| Formula | System | Theory | Remark | Result |
|---|---|---|---|---|
| single Ta atom on freestanding 1H-phase WS2 monolayer with both S atoms removed from each of two neighbouring columns | landing site, 77 atoms in the sheet supercell | r2SCAN+rVV10 | - | highest filled level relative to the vacuum (on the atom's side) -4.93 eV; lowest empty level relative to the vacuum (on the atom's side) -4.53 eV |
| single Cu atom on free-standing monolayer 1H-WS2 with a V_WS6 vacancy complex (one W and its six S neighbours missing) | landing site, 74 atoms in the sheet supercell | r2SCAN+rVV10 | - | highest filled level relative to the vacuum (on the atom's side) -5.68 eV; lowest empty level relative to the vacuum (on the atom's side) -5.49 eV |
| one Ta atom on free-standing pristine monolayer GaSe | where it lands, in a periodic sheet of 64 atoms | HSE06+rVV10 on r2SCAN+rVV10 geometries | - | highest filled level relative to the vacuum (on the atom's side) -4.12 eV; lowest empty level relative to the vacuum (on the atom's side) -3.45 eV |
| Ru adatom on freestanding h-BN (monolayer) with a four-atom pore, made by removing one N and its three neighbours, with all 6 rim atoms replaced by O | landing site, 68 atoms in the sheet supercell | r2SCAN+rVV10 | - | highest filled level relative to the vacuum (on the atom's side) -3.99 eV; lowest empty level relative to the vacuum (on the atom's side) -2.70 eV |
| one K atom on suspended single-layer 1T-PtS2 with a closest-spaced pair of V_S, one per face | landing site, 46 atoms in the sheet supercell | HSE06+rVV10 on r2SCAN+rVV10 geometries | - | highest filled level relative to the vacuum (on the atom's side) -5.16 eV; lowest empty level relative to the vacuum (on the atom's side) -3.97 eV |
| one Nb atom on free-standing monolayer 1H-WSe2 with one Se vacancy in the upper face | where it lands from above, in a periodic sheet of 80 atoms | r2SCAN+rVV10 | - | highest filled level relative to the vacuum (on the atom's side) -4.31 eV; lowest empty level relative to the vacuum (on the atom's side) -3.59 eV |
| one V atom on free-standing monolayer 1H-MoS2 with O in place of one S of the upper face | where it lands from above, in a periodic sheet of 81 atoms | r2SCAN+rVV10 | - | highest filled level relative to the vacuum (on the atom's side) -4.68 eV; lowest empty level relative to the vacuum (on the atom's side) -4.27 eV |
| free-standing monolayer 1H-MoS2 with one S vacancy in the upper face, at 4% biaxial tension | 2D periodic supercell with 80 atoms | HSE06+rVV10 on r2SCAN+rVV10 geometries | - | highest filled level relative to the vacuum (upper face) -6.14 eV; lowest empty level relative to the vacuum (upper face) -5.01 eV |
| Rh adatom on free-standing single-layer 1H-MoS2 containing three empty S columns about one ring | landing site, 75 atoms in the sheet supercell | r2SCAN+rVV10 | - | highest filled level relative to the vacuum (on the atom's side) -5.61 eV; lowest empty level relative to the vacuum (on the atom's side) -5.29 eV |
| one Pd atom on free-standing pristine monolayer h-BN, at 6% biaxial tension | where it lands, in a periodic sheet of 72 atoms | r2SCAN+rVV10 | - | highest filled level relative to the vacuum (on the atom's side) -5.02 eV; lowest empty level relative to the vacuum (on the atom's side) -2.53 eV |
| Li single atom on a free-standing 1H-MoS2 monolayer with a single O-for-S substitution in the top S layer | where the adatom comes to rest from above, 2D periodic sheet model with 81 atoms | HSE06+rVV10 on r2SCAN+rVV10 geometries | the spin state depends on the k-mesh | highest filled level relative to the vacuum (on the atom's side) -4.26 eV; lowest empty level relative to the vacuum (on the atom's side) -3.96 eV |
| one gold atom on an unsupported 1H-phase MoTe2 monolayer with one tellurium vacancy on the upper side | where the adatom comes to rest from above, 2D periodic sheet model with 62 atoms | r2SCAN+rVV10 | - | highest filled level relative to the vacuum (on the atom's side) -4.63 eV; lowest empty level relative to the vacuum (on the atom's side) -4.25 eV |